Simulation summary

r2SCAN predicts that Ca2TiSnO6 (Fm-3m) (constrained to the Pb2TiSnO6 lattice) has a theoretical band gap of 3.43 eV.
HSE06 predicts that Zn3Se2Te (P3m1) has a theoretical smallest direct gap of 1.460 eV and a hole mass (harmonic mean over directions) of 0.284 m_e.